First-principles data

When ZnSnO2 (P4mm) (constrained to the CdSnO2 lattice) is calculated with PBE+D3(BJ), the mean nearest-neighbor separation is 2.097 Å and the mean distance d_avg of the 4 nearest atoms from the Zn site is 2.041 Å.
When MnFeCo2Ni4 (Pmm2) (+2% axial strain in the [100] direction) is calculated with GGA-PBE, the atomic volume is 11 Å³/atom.
When MgCdHg2Te4 (Pmm2) is calculated with r²SCAN, the D_calc is 6.216 g/cm3, the mean nearest-neighbor separation is 2.819 Å, the lattice parameter a is 4.641 Å, the b-axis lattice constant is 9.272 Å, the lattice parameter c is 6.507 Å and the mean distance d_avg of the 4 nearest atoms from the Te site is 2.833 Å.
When Sr2HfCrO6 (P4/mmm) is calculated with GGA-PBEsol, the total magnetic moment per atom is 0.2 μB per atom.
When La3PbN (Pm-3m) (at 1 GPa) is calculated with GGA-PBE, the lowest zone-center optical phonon frequency (negative if imaginary) is 74.75 cm-1.
When CoNiGe2 (Pmc2_1) (applied [100]–[010] shear of +3.38%) is calculated with GGA-PBE, the mean nearest-neighbor separation is 2.344 Å, the shortest bond length from Co to its first coordination sphere is 2.340 Å and the longest center-to-vertex distance in the Co coordination polyhedron is 2.951 Å.
We ran GGA-PBEsol on La3Sc3Tl2C2 (P-4m2) (+3% (001) biaxial strain) and found that its lattice parameter a is 4.947 Å, its lattice parameter c is 9.664 Å, its D_calc is 6.911 g/cm3, its mean nearest-neighbor separation is 2.584 Å, its shortest bond length from Tl to its first coordination sphere is 3.287 Å and its longest center-to-vertex distance in the Tl coordination polyhedron is 3.638 Å.
When B2NAs (P-6m2) (on the lattice of B2NP) is calculated with DFT-LDA (remark: doubtful: the gap is so narrow that the bands may be inverted), the harmonic average of the effective mass of holes over crystal directions is 0.042 m_e.
We ran HSE06@PBE on α-quartz SiO2 (P3221) (+2.25% uniaxial strain along [0001], other dimensions held) and found that its calculated E_g is 7.6 eV. Experimentally, unstrained SiO2 (quartz, P3121) has a band gap of 9.0 eV (approximate).
We ran EAM (force field) on TaWMoAl (F-43m) and found that its arithmetic mean of the Voigt and Reuss shear moduli is 68.24 GPa, its polycrystalline Young's modulus (Hill) is 184.3 GPa, its C11 is 273.6 GPa, its C12 is 171.8 GPa, its C44 is 83.01 GPa and its Voigt-Reuss-Hill Poisson ratio ν_VRH is 0.351.
When Hf2P3I3 (Pm) (+2% (001) biaxial strain) is calculated with rev-vdW-DF2, the strain energy E_s is 4.433 meV/atom and the half-trace of the in-plane stress tensor (compression negative) is 1.103 GPa.
When Hg2SSe (Pmc2_1) is calculated with PET-OMat-S+D3(BJ) (machine-learned potential), the compression modulus is 51 GPa.